DFT results

## MgYCu₂ in No. 225
r²SCAN results
lattice constant a: 6.617 Å
density: 5.508 g/cm³
mean distance to the nearest neighbour: 2.865 Å
shortest distance between two atoms: 2.865 Å

## Sc₂NiIn in No. 123, neutral vacancy on the In sublattice (V(In)), supercell of 32 atoms
SOGGA11 results
density of states within about 0.4 eV of the Fermi level: 0.724 states/eV per atom

## RbPO3 in P21/c, (100) surface, 11.9 Å film
MACE-MPA-0 (machine-learned potential) results
surface energy: 0.3 J/m2

## In4Se3S, Sb substituting for Se (site 3 of 3) in a sheet, 1 in 12
HISS results
theoretical widest gap near the Fermi level: 1.305 eV
theoretical gap between filled and empty levels: 1.034 eV
net spin moment of the cell: 1 μB
largest spin moment on one atom: 0.335 μB

## SrRhZnIn in No. 160, (112̄0) facet, t_film = 4.4 Å
r2SCAN+D3(BJ) results
density of states within about 0.2 eV of the Fermi level: 0.625 states/eV per atom

## Ti₂MnFe in No. 123, (110) facet, t_film = 8.3 Å
r²SCAN results
remark: doubtful
density of states within about 0.2 eV of the Fermi level: 0.924 states/eV per atom
spin polarisation near the Fermi level: -42.49 %
largest spin moment on one atom: 3.419 μB

## Ga₂S₂Te in No. 109, substitutional Mn impurity at the Ga site (Mn(Ga)), on 1 of 12 sublattice sites
r²SCAN results
substitution energy: 0.5 eV

## Hf₂TiSiC₄ in No. 156, substitutional Sc impurity at the Ti site (Sc(Ti)), on 1 of 4 sublattice sites
MS-B86bl results
net spin moment of the cell: 0.991 μB
largest spin moment on one atom: 0.118 μB

## RuCoNiAl in No. 119, (100) facet, t_film = 7.2 Å
r²SCAN results
remark: doubtful: it includes the strain energy of another functional's geometry
surface energy: 2.3 J/m2

## Ti₂NbSn in No. 225, neutral Ti-on-Sn antisite (Ti(Sn)), supercell size: 32 atoms, reference: pure elements
r2SCAN-L results
remark: doubtful: it includes the strain energy of another functional's geometry
defect formation energy: 1.3 eV

## Nb₂Mo₈CuPtAl₄ in No. 8
r²SCAN results
mean distance from Cu to its 14 nearest neighbours: 2.874 Å
mean distance from Pt to its 14 nearest neighbours: 2.905 Å

## Ba₆Mg₂In in No. 69, (010) facet, t_film = 14.9 Å
PET-MAD-S 1.6 (machine-learned potential) results
surface energy: 0.2 J/m2

## B2S2O9, sheet
HSE results
electron affinity: 1.8 eV

## Mg₃Cd₄ZnO₈ in No. 25, neutral vacancy on the Cd sublattice (V(Cd)) (site 2 of 3), supercell size: 32 atoms, reference: pure elements
MACE-MPA-0+D3(BJ) (machine-learned potential) results
defect formation energy: 2.6 eV

## Pd5Sn in Cmme, (110) surface, 9.1 Å film
WC results
density of states within about 0.2 eV of the Fermi level: 0.801 states/eV per atom

## Ir2Rh, (001) film, about 11 Å thick, with Co for the outermost Rh
r²SCAN results
density of states within about 0.2 eV of the Fermi level: 1.118 states/eV per atom
spin polarisation near the Fermi level: -0.11 %
largest spin moment on one atom: 2.031 μB

## NdCoSb2 in P4/nmm
GGA-PBEsol results
remark: doubtful: the cells may be in different spin or electronic states, so their differences needn't come from the stated change
net moment: 1.0 μB/atom

## Pb₃SnS₃Se in No. 160, (112̄0) facet, t_film = 8.4 Å
HISS+SOC results
theoretical smallest direct gap: 1.671 eV

## NaAg3ZrSe4 in P-43m
GAM results
static permittivity: 8

## Sc₂SeSTe in No. 8
r2SCAN+rVV10 results
density: 4.405 g/cm³
mean distance to the nearest neighbour: 2.679 Å
lattice constant a: 19.23 Å
lattice constant b: 3.870 Å
lattice constant c: 6.703 Å
β of the conventional cell: 96.59 °

## MgLaAg₂ in No. 194, (101̄0) facet, t_film = 4.2 Å
r²SCAN results
density of states within about 0.2 eV of the Fermi level: 0.870 states/eV per atom

## Ru₂CuAl₃ in No. 129, (100) facet, t_film = 10.6 Å
HSE12s results
remark: doubtful
density of states within about 0.2 eV of the Fermi level: 0.294 states/eV per atom

## Mo₂As₃ in No. 11, (001) facet, t_film = 8.6 Å
TM results
work function: 4.8 eV

## Pb₃S₂Te in No. 15, substitutional In impurity at the Pb site (In(Pb)) (site 1 of 2), on 1 of 18 sublattice sites
HSE results
remark: doubtful
substitution energy: 0.6 eV

## CsRb₃Cd₂Sn₂ in No. 6
GGA-PBEsol results
theoretical widest gap near the Fermi level: 0.228 eV
theoretical gap between filled and empty levels: 0.228 eV

## AgCoF₄ in No. 65, (010) facet, t_film = 14.5 Å
vdW-DF2 results
remark: not the ground state; doubtful
work function: 7.6 eV

## LiCaCoH₆ in No. 216, (110) facet, t_film = 4.7 Å
HSE results
distance between the film's outermost nuclei: 4.173 Å
shortest distance between two atoms: 1.504 Å

## V₃Ir₅ in No. 38
HSE results
density of states within about 0.4 eV of the Fermi level: 0.546 states/eV per atom

## YScGe2 in Pmc21
HSE results
density of states within about 0.4 eV of the Fermi level: 0.378 states/eV per atom

## bcc Mo, substitutional Sr dopant (Sr(Mo)), dopant: Sr, 6.25%
DFT-LDA results
density of states within about 0.4 eV of the Fermi level: 0.639 states/eV per atom

## YSO in No. 64
MACE-MPA-0 (machine-learned potential) results
energy of formation: -2.7 eV/atom

## Sn₅S₂Se₈ in No. 12, 2D form, 1 layer thick
HSE06+D3 results
mean distance to the nearest neighbour: 2.648 Å
height between the outermost atoms: 3.250 Å
lattice constant a: 3.781 Å
lattice constant b: 32.68 Å